DFT results

HSE06 hybrid DFT run on Pd₄S (P4̄2₁c) (remark: without LO-TO splitting) finished: highest phonon wavenumber at q = 0 (without LO–TO splitting) = 344 cm^-1
HSE03 run on LiCd2GaS4 (I-42m) (remark: without LO-TO splitting) finished: highest phonon wavenumber at q = 0 (without LO–TO splitting) = 339 cm^-1
PET-OMAD-S (machine-learned potential) run on AsNO (I212121) (remark: without LO-TO splitting) finished: highest phonon wavenumber at q = 0 (without LO–TO splitting) = 893 cm^-1
DFT (PBEsol) run on LuZrN₂ (R3̄m) (remark: without LO-TO splitting) finished: highest phonon wavenumber at q = 0 (without LO–TO splitting) = 566 cm^-1